First-principles data

crystal; symmetry; theory; result
hexagonal H2 I4 Nd1 Tb1; P6̄m2; r2SCAN+rVV10; "hole mass (in the ab plane) 1.4 m_e; hole mass (along c) 1.5 m_e"
trigonal Ag2 Ba1 Sb2 Sr1; P3̄m1; r2SCAN+rVV10; "hole mass (in the ab plane) 0.11 m_e; hole mass (along c) 0.58 m_e"
monoclinic Na1 S6 Ta1; Cc; DFT (r2SCAN); "hole mass (along [10−1]) 1.8 m_e; hole mass (at 2° from [101]) 4.7 m_e; hole mass (along b) 18 m_e"
monoclinic Br4 I2 Mo1 Rb2; C2/m; r2SCAN+U+rVV10; "hole mass (at 2° from the normal to the bc plane) 0.79 m_e; hole mass (at 2° from c) 3.2 m_e; hole mass (along b) 3.3 m_e"
triclinic C₁₇H₁₆O₃S; P1̄; r2SCAN+rVV10; "hole mass (along a) 1.6 m_e; hole mass (along c) 32 m_e"
tetragonal Cu1 F2 O2 Sr2; I4/mmm; DFT (r2SCAN); hole mass (in the ab plane) 0.35 m_e
Zn4Si2O7(OH)2·H2O; Imm2; DFT (r2SCAN); "hole mass (along c) 4.4 m_e; hole mass (along a) 4.5 m_e; hole mass (along b) 6.2 m_e"
natrochalcite-type NaNi₂Mo₂O₁₀H₃; -; r2SCAN+U; "hole mass (along b) 1.4 m_e; hole mass (at 8° from the normal to the bc plane) 18 m_e"
monoclinic Br2 Gd1 I4 Rb3; C2; r2SCAN+rVV10; "hole mass (at 16° from the normal to the ab plane) 2.3 m_e; hole mass (at 16° from a) 7.9 m_e; hole mass (along b) 43 m_e"
triclinic C₂₀H₁₆N₂O; P1̄; r2SCAN+rVV10; "hole mass (at 8° from the normal to the ac plane) 5.8 m_e; hole mass (at 11° from a) 7.5 m_e; hole mass (at 4° from c) 12 m_e"
monoclinic F6 K3 Na1 Rb2; C2/m; DFT (r2SCAN); "hole mass (at 5° from [10−1]) 8.8 m_e; hole mass (at 6° from [101]) 18 m_e; hole mass (along b) 22 m_e"
hexagonal B8 La9 Na3 O27; P6̄2m; DFT (r2SCAN); hole mass (in the ab plane) 1.9 m_e
MnTl2SiPo4; I-42m; r2SCAN+rVV10; "hole mass (in the ab plane) 0.60 m_e; hole mass (along c) 2.4 m_e"
orthorhombic Ba1 Cl8 Sn1 Sr2; Pmmm; r2SCAN+rVV10; "hole mass (along b) 0.94 m_e; hole mass (along a) 4.2 m_e; hole mass (along c) 28 m_e"
monoclinic Br3 O2 Rb4; C2/c; r2SCAN+rVV10; "hole mass (along b) 41 m_e; hole mass (at 2° from c) 41 m_e"
tetragonal Na1 O2 Tb1; I4₁/amd; DFT (r2SCAN); hole mass (in the ab plane) 0.63 m_e